Calculations on InCrO2 in R-3m (+1.5% biaxial (11-20) strain at constant perpendicular cell length) with HLE17 (remark: doubtful) yield a spin polarisation near the Fermi level of 12.28 %.